Computed values

MACE-MPA-0 (machine-learned potential) run on Nb3Cu2AuZn6 [Cmmm] finished: G_H = 52.11 GPa, E_VRH = 138.9 GPa, highest Γ-point phonon frequency of the simulation cell = 217.3 cm-1, mixing enthalpy with respect to P4/mmm NbCuZn2 and P4/mmm NbAuZn2 = -5.659 meV atom⁻¹, Hill-averaged Poisson ratio = 0.333, polycrystalline longitudinal elastic wave velocity v_l = 4.773 km s⁻¹
HSE06 run on Ag2RhTi [I4/mmm] finished: softest optical mode frequency at q = 0 (negative if unstable) = -81.94 cm-1
r²SCAN run on Pt2W [Immm], under an applied pressure of 4 GPa finished: density of states N(E) averaged over approximately E_F ± 0.2 eV = 0.527 states/eV per atom, Fermi-surface average of v_F = 5.920 10⁵ m/s
r2SCAN-L run on CuSc2O [R3m] finished: mean atomic volume = 14.6 A^3/atom
PBEsol run on CsNa2BiBr6 [R3], +1.2% biaxial strain in the (0001) plane finished: static dielectric constant κ = 8.6
PET-OMat-S (machine-learned potential) run on CuLi4PBrCl [Imm2] finished: softest optical mode frequency at q = 0 (negative if unstable) = -83.99 cm-1
r²SCAN run on InAl4P5 [Imm2] (remark: without LO-TO splitting) finished: highest phonon wavenumber at q = 0 (without LO–TO splitting) = 451 cm-1
r2SCAN+SOC run on Ba3Zn [P4/mmm] finished: mean atomic volume = 49.3 A^3/atom